Simulation summary

## Cu2 Nb1 S4 Tl1 (Ama2, #40)
HSE06 results
theoretical electronic band gap: 2.50 eV

## Al1 Hf1 Zn2 Zr1 (Amm2, #38)
r²SCAN results
rigidity modulus: 72.9 GPa
elastic modulus: 181 GPa
Poisson's ratio ν: 0.24
calculated density: 8.10 g/cm3
hydrostatic bulk modulus: 117 GPa
universal elastic anisotropy index: 0.36